Computed values

the aqueous oxidation of the Si-H bond of SiH(SiH3)2-H (a cluster model of silicon) by HO2⁻, 2 further explicit waters, etchant at 1 mol/L, multistep oxidation by PBE0-D3(BJ)/SMD//B3LYP-D4 (remark: this method missed its lab check; the change with temperature is unreliable) → log10 of the pseudo-first-order Eyring rate constant per bond in s⁻¹ at 80 °C and 1 mol/L etchant 0.7
aqueous cleavage of the Ge-O bond of GeH(GeH3)2-OH (a cluster model of germanium) by OH⁻, 3 additional explicit water molecules, 1 M etchant, associative mechanism by ωB97M-V/C-PCM//B3LYP-D4 (remark: this method missed its lab check; the change with temperature is unreliable) → log10 of the pseudo-first-order Eyring rate constant per bond in s⁻¹ at 80 °C and 1 mol/L etchant 6.3